Calculated properties

formula, symmetry, case, theory, result
VMo₂TaSe₈, P3m1, +0.75% uniaxial strain parallel to [112̄0], r²SCAN+rVV10, mean transverse strain -0.167 %
SnPtS₄, P4̄m2, -, r²SCAN, volume 22.1 Å³ per atom